Simulation summary

formula & system & method & remark & result \\
\hline
Pt_Sc substitutional defect at the interface between ScSi(010) and Si(001) & 1.69×10¹⁴/cm² & HSE06 hybrid DFT & another sort of site lies lower; the Fermi level reaches a band edge; an idealized interface; the same calculation in r2SCAN failed its lab check & electron SBH 0.15 eV; hole Schottky barrier height 1.00 eV \\
I4/mcm W5Si3(110) on P3121 GaPO4(10-12) & - & r²SCAN+rVV10 & - & shortest nearest-neighbour distance across the interface 2.01 Å; interface dipole barrier -2.19 eV \\
Y₂BiO₂ (103) (I4/mmm) covered by Ti₂AlN (0001) (P6₃/mmc) & - & r²SCAN+rVV10 & - & interfacial work of separation 2.61 J m-2; shortest nearest-neighbour distance across the interface 2.08 Å; work function difference (film minus the substrate) 1.18 eV \\
TiAl (101) bonded to Ti₂N (111) (anti-rutile structure) & - & r²SCAN+rVV10 & - & interfacial work of separation 3.14 J m-2; interfacial work of adhesion (bounded above by 2γ of the metal) 3.14 J m-2; contact angle 58 degrees; vertical distance across the interface 2.25 Å \\
film of YGa₂ on ZnO (101̄0) & - & r²SCAN with HSE06 band edges & this method failed its lab check & Schottky barrier to the conduction band -0.34 eV; Schottky barrier to the valence band 2.84 eV \\
HgI₂ (001) (P4₂/nmc) covered by AlGaAs₂ (100) (P4̄m2) [zincblende (110)] & - & r²SCAN+rVV10 & - & interfacial work of separation 0.73 J m-2; shortest nearest-neighbour distance across the interface 2.52 Å; interface dipole barrier -0.15 eV \\
TiAl3 on CdSe(0001) & - & r²SCAN with HSE06 band edges & this method failed its lab check & Schottky barrier to the conduction band -0.68 eV; Schottky barrier to the valence band 2.10 eV \\
Rh (001) bonded to KTaO₃ (110) (cubic perovskite structure) & - & r²SCAN+rVV10 & this method failed a lab check: a work of adhesion's change between two substrates & interfacial work of separation 1.36 J m-2; interfacial work of adhesion (bounded above by 2γ of the metal) 1.36 J m-2; contact angle 124 degrees \\
crystalline Ag₃Ta/amorphous ZrO₂, with 7 O/nm² at the interface & - & r2SCAN meta-GGA & a learned potential made the glass & work function of the metal surface exposed by separating the interface 5.877 eV; work of adhesion Wad for rigid separation 4.724 J m-2 \\
Pb (111) bonded to HfC (001) (rock salt structure) & - & r²SCAN+rVV10 & - & interfacial work of separation 1.04 J m-2; interfacial work of adhesion (bounded above by 2γ of the metal) 0.93 J m-2; contact angle 0 degrees; vertical distance across the interface 2.79 Å \\
AgAlSe₂ (110) (I4̄2d) covered by MgGeP₂ (110) (I4̄2d), lattice match 2 & - & r²SCAN+rVV10 with dielectric-dependent hybrid r²SCAN band edges & this method missed its lab check & valence band step from the substrate to the film 0.50 eV; conduction band step from the substrate to the film -0.02 eV \\
Pbcn V2C(010) on R-3m B(10-11) & - & r²SCAN+rVV10 & - & shortest nearest-neighbour distance across the interface 1.54 Å; interface dipole barrier -1.33 eV \\